DFT results

* TlTaWO6 in Ima2, temperature: 1200: PET-MAD mean linear thermal expansion from 300 K to 1200 K in dynamics under a universal potential 3.5 10⁻⁶/K
* CePtSi in Imm2, temperature: 1200: PET-OMat, by classical dynamics mean linear thermal expansion from 300 K to 1200 K in dynamics under a universal potential 11.7 10⁻⁶/K